DFT results

We ran r2SCAN meta-GGA on an O atom (bonded to 2 In and 1 Zn; 2.61 Å from the defect) at an O vacancy holding two H (charge 0; as two H on metals; the missing O was bonded to 2 In and 1 Ga; nearest metals In at 1.8 Å, Ga at 2.0 Å, In at 2.9 Å, Zn at 3.1 Å and In at 3.3 Å) in a-In–Ga–Zn–O with cation ratio In:Ga:Zn = 3:1:1 (remark: not checked against measurements; a learned potential made the glass; includes a lasting rearrangement of the glass; with the core hole its sign may differ) and found that its initial-state O 1s binding-energy shift (relative to its element's mean in the defect-free film) is -0.37 eV and its initial-state O 1s binding-energy shift (relative to the same atom without the defect) is -0.03 eV.